NiSi, thin (001)-oriented layer, about 11 Å thick
functional: LDA
work function: 4.7 eV